{"formula": "tetragonal NiSe4Y5", "sg": "I4/m", "case": "bromine substitutional on selenium, sublattice concentration 1/12", "xc": "OFR2", "average DOS within approximately ±0.4 eV of the Fermi level [states/eV per atom]": 0.595}
{"formula": "MgZr2N3", "sg": "Pnma", "case": "(001) surface, 9.5 Å film", "xc": "HSE06", "work function Φ [eV]": 2.42}